* CuGa5Te8 (space group C2), neutral Te vacancy (site 3 of 4), 42-atom cell: DFT (r2SCAN) mean outward shift of the defect site's first shell of neighbours -0.120 Å, largest shift of a host atom 0.730 Å
* Cr₄ZnGaS₈ (space group I4̄m2), neutral zinc-on-sulfur antisite defect (Zn(S)) (next to 3 Cr and 1 Zn), periodic cell with 28 atoms: DFT (r2SCAN) mean outward shift of the defect site's first shell of neighbours 0.145 Å, largest shift of a host atom 0.239 Å
* Al₄PAsSb₂ (space group R3m), neutral antimony-on-phosphorus antisite defect (Sb(P)), periodic cell with 32 atoms: DFT (r2SCAN) mean outward shift of the defect site's first shell of neighbours 0.176 Å, largest shift of a host atom 0.256 Å
* MgLaCuZn (space group F-43m), neutral Zn-on-Mg antisite, 32-atom cell: DFT (r2SCAN) mean outward shift of the defect site's first shell of neighbours -0.024 Å, largest shift of a host atom 0.038 Å
* LaBiRu₂O₆ (space group Imm2), neutral ruthenium vacancy (V(Ru)), periodic cell with 30 atoms: DFT (r2SCAN) mean outward shift of the defect site's first shell of neighbours 0.050 Å, largest shift of a host atom 0.829 Å
* perovskite CsCaH3 (space group Pm-3m), neutral Ca vacancy, 40-atom cell: DFT (r2SCAN) mean outward shift of the defect site's first shell of neighbours 0.103 Å, largest shift of a host atom 0.103 Å
* CrNi₉Cu₂ (space group P4/mmm), neutral chromium-on-nickel antisite defect (Cr(Ni)) (site 3 of 4), periodic cell with 48 atoms: DFT (r2SCAN) mean outward shift of the defect site's first shell of neighbours 0.024 Å, largest shift of a host atom 0.028 Å
* CdHg₂Zn₂Te₅ (space group Cm), neutral tellurium vacancy (V(Te)) (site 4 of 5), periodic cell with 30 atoms: DFT (PBEsol) mean outward shift of the defect site's first shell of neighbours -0.446 Å, largest shift of a host atom 0.949 Å
* MgCdS2 (space group R3m), neutral S vacancy (next to 4 Mg), 32-atom cell: DFT (r2SCAN) mean outward shift of the defect site's first shell of neighbours -0.140 Å, largest shift of a host atom 0.255 Å
* RhCo₂Pt (space group P4/mmm), neutral platinum vacancy (V(Pt)), periodic cell with 32 atoms: DFT (r2SCAN) mean outward shift of the defect site's first shell of neighbours -0.057 Å, largest shift of a host atom 0.059 Å
* MgRu₂Sn₂ (space group P4/mbm), neutral magnesium-on-ruthenium antisite defect (Mg(Ru)), periodic cell with 30 atoms: DFT (r2SCAN) mean outward shift of the defect site's first shell of neighbours 0.065 Å, largest shift of a host atom 0.157 Å
* Rb2MnCl5Br (space group I4mm), neutral Mn vacancy, 36-atom cell: DFT (r2SCAN) mean outward shift of the defect site's first shell of neighbours -0.183 Å, largest shift of a host atom 2.029 Å